First-principles data

According to DFT-LDA, an antiparallel bilayer of WSi2N4 on MoSi2N4 in AbBcBbA CbBaBbC stacking (sites lettered from the bottom, anions in capitals, strained to a common lattice) (remark: not checked against measurements) has an energy relative to AbBcBbA BaAcAaB stacking of 39.57 meV per unit cell, a distance from the top atomic plane of the lower layer to the bottom atomic plane of the upper layer of 3.180 Å, a potential step (top vacuum minus bottom vacuum) of 1.1 mV, an interlayer shear mode (SM) frequency for rigid layers of 6.2 1/cm and a rigid-layer breathing mode frequency of 21.8 1/cm.
According to r²SCAN+rVV10, an antiparallel bilayer of MoSi2N4 with its upper layer shifted 1/6 of the cell's long diagonal from AbBcBbA AcCbCcA stacking (sites lettered from the bottom, anions in capitals, AbBcBbA BaAcAaB is at 1/3) (remark: not checked against measurements) has an energy relative to AbBcBbA BaAcAaB stacking of 51.88 meV per unit cell and a distance from the top atomic plane of the lower layer to the bottom atomic plane of the upper layer of 3.219 Å.